When O at an interstitial site (O_{i}) in cubic AlMo3 (Pm-3n) (P_O2 = 1 bar, solid solution only, compounds not considered) is calculated with RPBE on rescaled r²SCAN geometries (remark: not checked against measurements), the log10 of the solubility in O atoms per host atom (100 °C) is -10.0, the log10 of the solubility in O atoms per host atom (400 °C) is -7.4 and the log10 of the solubility in O atoms per host atom (800 °C) is -6.1.